DFT results

[r²SCAN50] tetragonal Ga3In4N7 (I-4m2): calculated widest DOS gap near the Fermi level EF = 4.071 eV, calculated E_LUMO − E_HOMO = 4.071 eV
[HSE06] Ti2Pd2Ni2InAl (P-4m2): N(E) within ~0.4 eV of EF = 0.543 states/eV per atom
[optPBE-vdW] orthorhombic Y2O (Fddd): calculated bandgap energy = 0.00 eV
[LDA] trigonal PdRh2Mg6 (P-3m1) (remark: doubtful: it includes the strain energy of another functional's geometry): E_form = -0.41 eV per atom
[PBEsol] cubic SnPdS (P213): E_form = -0.56 eV per atom
[HLE17] alpha-Cr(311), 8.9 Å slab: E_vac − EF = 4.16 eV; vs measured: Cr (Im-3m): work function 4.5 eV (in vacuum)
[PBEsol] Al8Rh2Fe, (001) film, about 11 Å thick, orientation given in the ordered crystal's axes, with silicon in place of the outermost aluminum: E_vac − EF = 4.49 eV
[LDA] tetragonal In2Ir (I4/mcm): N(E) within ~0.2 eV of EF = 0.486 states/eV per atom
[M05] trigonal GaSiO3 (P-31m): calculated bandgap energy = 6.12 eV
[HSE12s] monoclinic Pb3S2Se(100) (P21/m), 14.6 Å slab: electron affinity χ = 3.86 eV
[HSE06+D3(BJ)] monoclinic Pt3V2S3Se7 (Cm), sheet, 2L: net magnetic moment μ = 0.13 μB/atom
[optB88-vdW] orthorhombic Ga2PdLaSi(010) (Imm2), 12.6 Å slab (remark: doubtful: it includes the strain energy of another functional's geometry): surface formation energy = 1.15 J/m^2
[PET-OMat-S (machine-learned potential)] Hf2IrPd (Cmcm): min. optical phonon freq. at Γ (imag. as negative) = 56.20 cm^-1
[LDA] Hf3PtS8, neutral Hf vacancy (site 1 of 2) in a sheet, 36-atom cell, from the pure elements (remark: doubtful: it includes the strain energy of another functional's geometry): formation enthalpy = 9.50 eV
[r²SCAN+SOC] monoclinic Mo7W5 (P2/m), neutral tungsten vacancy (V_{W}) (site 4 of 4), 24-atom supercell, Mo-rich conditions (remark: doubtful: it includes the strain energy of another functional's geometry): formation enthalpy = 3.39 eV
[r²SCAN+SOC] tetragonal SnIr2LaSb(100) (P4/nmm), 6.6 Å slab: calculated bandgap energy = 0.00 eV